Computed values

| Crystal | Case | Theory | Remark | Theoretical ε̄_s(maj) − EV of the in-gap Pb s level, majority spin [eV] | Theoretical bottom of the majority-spin Pb s level in the gap above the valence band edge [eV] | Theoretical E_top(Pb s, majority spin, in gap) − E_VBM [eV] | Fractional occupation of the majority-spin Pb s level within the gap [%] | Share on Pb of the majority-spin Pb s level in the gap [%] |
|---|---|---|---|---|---|---|---|---|
| β-Ga2O3 (C2/m) with Pb on 4.17% of the Ga sites (1.6×10²¹ cm⁻³) | periodic array of neutral dopants, site beside 6 O, at the undoped r2SCAN lattice, site symmetry m, no spin-orbit coupling | TASK on r2SCAN geometries | not checked against measurements; another form is close in energy, and other methods may prefer it | 2.51 | 2.33 | 2.58 | 100 | 39 |